Calculated properties

| formula | case | theory | remark | result |
|---|---|---|---|---|
| amorphous Si₃N₄ with 4.3×10¹⁴ cm⁻² NH₂ and 4.3×10¹⁴ cm⁻² NH | reaction ZrCp(NMe2)3 → ZrC11H23N3* (in which the surface's N-Si bond parts; ZrCp(NMe2)3 = (cyclopentadienyl)tris(dimethylamido)zirconium), 1.16 nm² cell, gas at 10 Pa | transition-state theory on r2SCAN+rVV10 | this method missed its lab check on sticking probabilities; its edge-sharing tetrahedra may be unusually reactive; one patch of a glass that a learned potential made; the slab has a lower form; with estimated vibrations | log10(ν / s⁻¹) of the reaction out of the adsorbed state at 250 °C 10.9; common logarithm of the forward reaction rate coefficient (per second, from the adsorbed state) at 250 °C -4.1 |
| pristine Mo(110) | reaction [C4H9S]* + Ru(EtCp)2 → EtCp* + [C4H9S]Ru(EtCp) (Ru(EtCp)2 = bis(ethylcyclopentadienyl)ruthenium) at a full inhibitor layer of butanethiol (bound by BuSH → C4H9S* + ½ H2; 5.9 per nm²), less one molecule per cell,, 1.54 nm² cell, gas at 10 Pa | transition-state theory on r2SCAN+rVV10 | not checked against measurements; a structure isn't fully relaxed; from a constrained structure, not a true saddle; with estimated vibrations | log10(ν / s⁻¹) of the reaction out of the adsorbed state at 250 °C 12.9; common logarithm of the forward reaction rate coefficient (per second, from the adsorbed state) at 250 °C -33.6 |
| pristine Cu(111) | reaction Hf(NMe2)4 → Hf(NMe2)3* + NMe2* (Hf(NMe2)4 = tetrakis(dimethylamido)hafnium) at a full inhibitor layer of ethanethiol (bound by EtSH → C2H5S* + ½ H2; 6.1 per nm²), less one molecule per cell,, 1.48 nm² cell, gas at 10 Pa | transition-state theory on r2SCAN+rVV10 | not checked against measurements; from a constrained structure, not a true saddle; with estimated vibrations | log10(ν / s⁻¹) of the reaction out of the adsorbed state at 250 °C 9.9; common logarithm of the forward reaction rate coefficient (per second, from the adsorbed state) at 250 °C -14.7 |
| TiN(100) (clean surface) | reaction [C5H4N]* + Ru(PhEt)(Et-chd) → [C5H4N]Ru(PhEt)* + Et-chd (Ru(PhEt)(Et-chd) = (1-ethyl-1,4-cyclohexadiene)(ethylbenzene)ruthenium) at a full inhibitor layer of pyridine (bound by pyridine → C5H4N* + ½ H2; 4.5 per nm²), less one molecule per cell,, 1.78 nm² cell, gas at 10 Pa | transition-state theory on r2SCAN+rVV10 | not checked against measurements; from a constrained structure, not a true saddle; its electronic state is in doubt; with estimated vibrations | log10(ν / s⁻¹) of the reaction out of the adsorbed state at 250 °C 13.9; common logarithm of the forward reaction rate coefficient (per second, from the adsorbed state) at 250 °C -36.6 |
| amorphous TiO₂ with 4.1 OH/nm² | reaction Ru(tmm)(CO)3 → Ru(tmm)(CO)2* + CO (Ru(tmm)(CO)3 = tricarbonyl(trimethylenemethane)ruthenium) at a full inhibitor layer of butanethiol (bound by BuSH + OH* → C4H9S* + H2O; 2.7 per nm²), less one molecule per cell,, 1.46 nm² cell, gas at 10 Pa | transition-state theory on r2SCAN+rVV10 | not checked against measurements; from a constrained structure, not a true saddle; one patch of a glass that a learned potential made; with estimated vibrations | log10(ν / s⁻¹) of the reaction out of the adsorbed state at 250 °C 12.7; common logarithm of the forward reaction rate coefficient (per second, from the adsorbed state) at 250 °C -3.7 |
| pristine Ru(0001) | reaction [C4H7O2]* + Hf(NMe2)4 → NMe2* + [C4H7O2]Hf(NMe2)3* (Hf(NMe2)4 = tetrakis(dimethylamido)hafnium) at a full inhibitor layer of butanoic acid (bound by nPrCOOH → C4H7O2* + ½ H2; 6.3 per nm²), 1.57 nm² cell, gas at 10 Pa | transition-state theory on r2SCAN+rVV10 | not checked against measurements; a surface atom is drawn up, over an unknown barrier; from a constrained structure, not a true saddle; with estimated vibrations | log10(ν / s⁻¹) of the reaction out of the adsorbed state at 250 °C 8.6; common logarithm of the forward reaction rate coefficient (per second, from the adsorbed state) at 250 °C -77.2 |
| amorphous Al₂O₃ with 7.2 OH/nm² | reaction O-[C2H6ClSi]* + MoCl5 → O-MoCl4* + [C2H6ClSi]Cl at a full inhibitor layer of dichlorodimethylsilane (bound by SiMe2Cl2 + H* → SiC2H6Cl* + HCl; 3.6 per nm²), less one molecule per cell,, 1.11 nm² cell, gas at 10 Pa | transition-state theory on r2SCAN+rVV10 | not checked against measurements; an unconfirmed saddle; one patch of a glass that a learned potential made; the slab has a lower form; with estimated vibrations | log10(ν / s⁻¹) of the reaction out of the adsorbed state at 400 °C 10.4; common logarithm of the forward reaction rate coefficient (per second, from the adsorbed state) at 400 °C 0.7 |
| Cu₂O(100) with a bridging OH density of 5.6 nm⁻², as a model of the native oxide on Cu | reaction [C4H9S]* + HfCl4 → Cl* + [C4H9S]HfCl3 at a full inhibitor layer of butanethiol (bound by BuSH + OH* → C4H9S* + H2O; 5.6 per nm²), less one molecule per cell,, 1.43 nm² cell, gas at 10 Pa | transition-state theory on r2SCAN+rVV10 | not checked against measurements; from a constrained structure, not a true saddle; the true top may be higher; with estimated vibrations | log10(ν / s⁻¹) of the reaction out of the adsorbed state at 250 °C 12.2; common logarithm of the forward reaction rate coefficient (per second, from the adsorbed state) at 250 °C -6.9 |
| amorphous HfO2 with 6.7 OH per nm² | reaction [I]* + Hf(NMe2)4 → NMe2* + [I]Hf(NMe2)3 (Hf(NMe2)4 = tetrakis(dimethylamido)hafnium) at a full inhibitor layer of iodoethane (bound by EtI → C2H5* + I*; 1.7 per nm²), 1.19 nm² cell, gas at 10 Pa | transition-state theory on r2SCAN+rVV10 | not checked against measurements; crowded by its periodic images; from a constrained structure, not a true saddle; one patch of a glass that a learned potential made; the constraint may raise the top; with estimated vibrations | log10(ν / s⁻¹) of the reaction out of the adsorbed state at 250 °C 13.1; common logarithm of the forward reaction rate coefficient (per second, from the adsorbed state) at 250 °C 8.0 |
| amorphous SiO₂ with 4.1 OH/nm² | reaction [C6H4N3]* + HfCl4 → Cl* + [C6H4N3]HfCl3 at a full inhibitor layer of benzotriazole (bound by benzotriazole + OH* → C6H4N3* + H2O; 2.1 per nm²), less one molecule per cell,, 1.45 nm² cell, gas at 10 Pa | transition-state theory on r2SCAN+rVV10 | not checked against measurements; an unconfirmed saddle; one patch of a glass that a learned potential made; the reference layer relaxed to a lower form; the slab has a lower form; with estimated vibrations | log10(ν / s⁻¹) of the reaction out of the adsorbed state at 250 °C 13.1; common logarithm of the forward reaction rate coefficient (per second, from the adsorbed state) at 250 °C -3.6 |
| amorphous Ta₂O₅ with 4.7 OH/nm² | reaction C4H12NSi* + H2 → C4H13NSi + H* at a full inhibitor layer of bis(dimethylamino)dimethylsilane (bound by SiMe2(NMe2)2 + H* → SiC4H12N* + C2H7N; 3.1 per nm²), 1.27 nm² cell, gas at 10 Pa | transition-state theory on r2SCAN+rVV10 | this method missed its lab check on layers' densities and losses; from a constrained structure, not a true saddle; one patch of a glass that a learned potential made; the slab has a lower form; with estimated vibrations | log10(ν / s⁻¹) of the reaction out of the adsorbed state at 250 °C 10.3; common logarithm of the forward reaction rate coefficient (per second, from the adsorbed state) at 250 °C -13.6 |
| amorphous WO₃ with 4.1 × 10¹⁴ OH/cm² (model of W native oxide) | reaction HfCp2Me2 → Hf(C5H5)2Me* + Me* (HfCp2Me2 = bis(cyclopentadienyl)dimethylhafnium), 1.46 nm² cell, gas at 10 Pa | transition-state theory on r2SCAN+rVV10 | this method missed its lab check on sticking probabilities; one patch of a glass that a learned potential made; with estimated vibrations | log10(ν / s⁻¹) of the reaction out of the adsorbed state at 250 °C 11.9; common logarithm of the forward reaction rate coefficient (per second, from the adsorbed state) at 250 °C 6.7 |
| pristine W(110) | reaction SiH3(NiPr2) → SiH3* + NiPr2* (SiH3(NiPr2) = (diisopropylamino)silane), 1.13 nm² cell, gas at 10 Pa | transition-state theory on r2SCAN+rVV10 | this method missed its lab check on sticking probabilities; with estimated vibrations | log10(ν / s⁻¹) of the reaction out of the adsorbed state at 250 °C 13.3; common logarithm of the forward reaction rate coefficient (per second, from the adsorbed state) at 250 °C 7.5 |
| Si(110), with one H on each top Si atom | reaction Si-H* + SiCl4 → Si-SiCl3* + HCl, 1.25 nm² cell, gas at 10 Pa | transition-state theory on r2SCAN+rVV10 | this method missed its lab check on sticking probabilities; with estimated vibrations | log10(ν / s⁻¹) of the reaction out of the adsorbed state at 250 °C 11.9; common logarithm of the forward reaction rate coefficient (per second, from the adsorbed state) at 250 °C -14.9 |
| hydroxylated monoclinic ZrO2(-111), with 4.5 bridging OH per nm² | reaction O-[C5H13O2Si]* + MoO2Cl2 → O-MoOCl2(O[C5H13O2Si])* at a full inhibitor layer of trimethoxy(propyl)silane (bound by Si(nPr)(OMe)3 + H* → SiC5H13O2* + CH4O; 2.3 per nm²), 1.33 nm² cell, gas at 10 Pa | transition-state theory on r2SCAN+rVV10 | not checked against measurements; from a constrained structure, not a true saddle; the true top may be higher; with estimated vibrations | log10(ν / s⁻¹) of the reaction out of the adsorbed state at 400 °C 11.0; common logarithm of the forward reaction rate coefficient (per second, from the adsorbed state) at 400 °C 5.3 |
| clean (001) surface of C54-TiSi₂ | reaction Ru(tmm)(CO)3 → Ru(tmm)(CO)2* + CO* (Ru(tmm)(CO)3 = tricarbonyl(trimethylenemethane)ruthenium) at a full inhibitor layer of butanethiol (bound by BuSH → C4H9S* + H*; 5.1 per nm²), less one molecule per cell,, 1.57 nm² cell, gas at 10 Pa | transition-state theory on r2SCAN+rVV10 | not checked against measurements; from a constrained structure, not a true saddle; the slab has a lower form; with estimated vibrations | log10(ν / s⁻¹) of the reaction out of the adsorbed state at 250 °C 11.4; common logarithm of the forward reaction rate coefficient (per second, from the adsorbed state) at 250 °C -2.6 |